DFT results

low-density amorphous structure of InGaZnO4 at 5.53 grams per cubic centimetre, Ga atom (bonded to 4 O; 3.88 Å from the defect) at an O vacancy holding two H (charge 0; as two H on metals; the missing O was bonded to 1 In, 1 Ga and 1 Zn; nearest metals Zn at 2.6 Å, In at 2.6 Å, Ga at 2.7 Å, Zn at 2.9 Å and Zn at 3.2 Å)
functional: r²SCAN
remark: such values missed their lab check; a learned potential made the glass; the sign means little, as η is near 1
⁷¹Ga NMR quadrupolar coupling parameter C_Q: -16.9 MHz
quadrupolar asymmetry: 0.98